{"compound": "Ba₃NiO₄", "space_group": "R3̄c", "method": "HSE06 hybrid DFT", "magnetic moment [μB/atom]": 0.25}
{"compound": "ZrVSb", "space_group": "I4/mmm", "method": "r2SCAN meta-GGA", "K_0 [GPa]": 133}
{"compound": "Ag2InF5", "space_group": "Cmcm", "system": "+1% biaxial strain in the (010) plane, other dimensions held", "method": "r2SCAN meta-GGA", "remark": "doubtful", "directional harmonic mean hole mass ⟨1/m_h*⟩⁻¹ [m_0]": 3.953}
{"compound": "In₂Ga₂BAs₅", "space_group": "R3m", "method": "WC", "DOS within ~0.2 eV of E_F [states/eV per atom]": 0.035}
{"compound": "W₆IrRh", "space_group": "Pm3̄", "method": "AM05", "formation energy [eV/atom]": 0.00}
{"compound": "La₃Ni₂S₆", "space_group": "I4/mmm", "system": "biaxial ε_∥ = -2.4%, (001) plane", "method": "r2SCAN meta-GGA", "a-axis lattice constant [angstrom]": 4.527, "c-axis lattice parameter [angstrom]": 22.80, "ρ [g/cc]": 5.164, "average nearest-neighbor distance ⟨d_NN⟩ [angstrom]": 2.529, "shortest Ni nearest-neighbour distance [angstrom]": 2.295, "longest Ni–X distance (X = first-shell neighbor) [angstrom]": 2.295}
{"compound": "YRu₁₂B₆", "space_group": "R3̄m", "method": "r2SCAN meta-GGA", "ρ [g/cc]": 9.694, "average nearest-neighbor distance ⟨d_NN⟩ [angstrom]": 2.237, "a-axis lattice constant [angstrom]": 10.02, "c-axis lattice parameter [angstrom]": 8.074, "mean Y-site bond distance (CN = 24) [angstrom]": 3.353}
{"compound": "Au₄Cu₃Hg", "space_group": "I4/mmm", "system": "lattice fixed to that of Au₄Cu₃Zn", "method": "MACE-MPA-0 (machine-learned potential)", "elastic constant C44 [GPa]": 64.23, "Poisson's ratio (Voigt–Reuss–Hill average)": 0.430, "longitudinal acoustic velocity (polycrystalline average) [km/s]": 3.546, "transverse sound velocity v_t of the polycrystalline aggregate [km/s]": 1.242, "Debye temperature derived from elastic moduli [K]": 169.1}
{"compound": "Mg₃La₂LuN₃O₃", "space_group": "C2/m", "method": "r2SCAN meta-GGA", "ρ [g/cc]": 5.948, "average nearest-neighbor distance ⟨d_NN⟩ [angstrom]": 2.120, "a-axis lattice constant [angstrom]": 10.81, "lattice constant b [angstrom]": 4.769, "c-axis lattice parameter [angstrom]": 6.765, "cell angle beta (conventional cell) [deg]": 99.57}
{"compound": "K₂TeI₂Br₂", "space_group": "Pmmn", "method": "DSH", "calculated bandgap energy [eV]": 3.49}
{"compound": "Ce₂RhCuGe₄", "space_group": "Amm2", "method": "DFT (PBEsol)", "magnetic moment [μB/atom]": 0.04}
{"compound": "Ba₂GaO₃Br", "space_group": "P4/nmm", "method": "HSE06 hybrid DFT", "conduction-band effective mass [m_0]": 0.38}
{"compound": "SnFe₃", "space_group": "Pm3̄m", "method": "SevenNet-0 (machine-learned potential)", "K_0 [GPa]": 155}
{"compound": "SmIr₃B", "space_group": "Pm3̄m", "method": "TM", "remark": "doubtful: the run may have ended in a false, metastable or unconverged electronic or spin state", "DOS within ~0.2 eV of E_F [states/eV per atom]": 2.078, "spin polarization ratio near the Fermi energy [%]": 75.54, "highest spin magnetic moment among all atomic sites [Bohr magnetons]": 5.097}
{"compound": "Ti4NbGa3", "space_group": "I4/mmm", "method": "MACE-MPA-0 (machine-learned potential)", "lowest ω_opt(Γ) (< 0 if imaginary) [cm⁻¹]": 91.70}
{"compound": "Hf₂Ga₃", "space_group": "Cmcm", "method": "r²SCAN+rVV10", "DOS within ~0.2 eV of E_F [states/eV per atom]": 0.369}
{"compound": "Y₂O₂Te (yttrium oxytelluride)", "space_group": "I4/mmm", "system": "biaxial ε_∥ = -1%, (110) plane", "method": "vdW-DF-cx", "remark": "doubtful", "conduction-band effective mass [m_0]": 2.13}
{"compound": "MoSn₂S₆", "space_group": "P3̄1m", "method": "r²SCAN+rVV10", "formation energy [eV/atom]": -0.57}
{"compound": "VW3S7Te", "space_group": "P3m1", "method": "HISS", "highest spin magnetic moment among all atomic sites [Bohr magnetons]": 1.196}
{"compound": "Mg₄NiPtS₈", "space_group": "C2/m", "system": "uniaxial [100] strain of +1.6%, laterally clamped", "method": "HSE06 hybrid DFT", "remark": "doubtful: the average over energy may be far from the value at the Fermi level itself, and can even change the other way", "DOS within ~0.4 eV of E_F [states/eV per atom]": 0.147}
{"compound": "Hf₂CoCu₃Al₂", "space_group": "P3m1", "system": "ε_[112̄0] = +0.8%, uniaxial", "method": "DFT (PBEsol)", "DOS within ~0.2 eV of E_F [states/eV per atom]": 0.532, "energy difference ΔE with respect to the unstrained lattice [meV atom⁻¹]": 0.601, "uniaxial stress (+ tensile, − compressive) [GPa]": 1.638}
{"compound": "NbPt₃", "space_group": "Pm3̄m", "system": "uniaxial [001] strain of +1.5%, laterally clamped", "method": "r2SCAN meta-GGA", "average nearest-neighbor distance ⟨d_NN⟩ [angstrom]": 2.810, "shortest Nb nearest-neighbour distance [angstrom]": 2.810, "longest Nb–X distance (X = first-shell neighbor) [angstrom]": 2.831}
{"compound": "Ru₃Co₂", "space_group": "I4/mmm", "method": "r2SCAN meta-GGA", "remark": "doubtful: it relaxed to a cell whose proportions differ from the given one's by over 8%", "mean atomic volume [Å³ per atom]": 12.7}
{"compound": "NbFeAs", "space_group": "P6̄2m", "method": "PBEsol+SOC", "remark": "not the ground state", "magnetic moment [μB/atom]": 0.16}
{"compound": "Co₄Cu₃", "space_group": "I4/mmm", "system": "lattice fixed to that of Co₄Pt₃", "method": "DFT (PBEsol)", "elastic constant C13 [GPa]": 68.55, "elastic constant C33 [GPa]": 111.3, "elastic constant C44 [GPa]": 69.52, "highest spin magnetic moment among all atomic sites [Bohr magnetons]": 1.716, "Poisson's ratio (Voigt–Reuss–Hill average)": 0.252, "longitudinal acoustic velocity (polycrystalline average) [km/s]": 4.282}
{"compound": "Ti₃Fe₄Ga", "space_group": "P4/mmm", "system": "under biaxial strain of +4.5% in the (001) plane, other dimensions fixed", "method": "TM", "remark": "doubtful", "DOS within ~0.2 eV of E_F [states/eV per atom]": 0.684}
{"compound": "MoZr₂Se₃Te₃", "space_group": "P3m1", "method": "vdW-DF-cx", "DOS within ~0.2 eV of E_F [states/eV per atom]": 0.318}
{"compound": "delafossite silver gallium oxide", "space_group": "R3̄m", "system": "ε_[0001] = +0.8%, uniaxial", "method": "HSE06 hybrid DFT", "remark": "doubtful", "directional harmonic mean hole mass ⟨1/m_h*⟩⁻¹ [m_0]": 0.694}
{"compound": "Mn₂IrCo₂PdGa₂", "space_group": "P4̄m2", "system": "under 4 GPa pressure", "method": "r2SCAN meta-GGA", "reflectance R at λ = 589 nm [%]": 49.45, "index of refraction at 589 nm": 3.833, "k at 589 nm": 2.640, "index of refraction at 193 nm": 1.694, "k at 193 nm": 1.985}
{"compound": "Mg₂CdZnS₄", "space_group": "P3m1", "system": "biaxial ε_∥ = -1.2%, (0001) plane", "method": "DSH", "calculated direct band gap [eV]": 3.684}
{"compound": "C5H7N3O3", "space_group": "P21/c", "system": "at 6 GPa", "method": "r²SCAN+rVV10", "calculated bandgap energy [eV]": 1.91}
{"compound": "BaSrMg₂In₆", "space_group": "C222", "method": "r2SCAN meta-GGA", "a-axis lattice constant [angstrom]": 6.738, "lattice constant b [angstrom]": 12.65, "c-axis lattice parameter [angstrom]": 6.740, "ρ [g/cc]": 5.562, "average nearest-neighbor distance ⟨d_NN⟩ [angstrom]": 3.049, "shortest Ba nearest-neighbour distance [angstrom]": 3.656}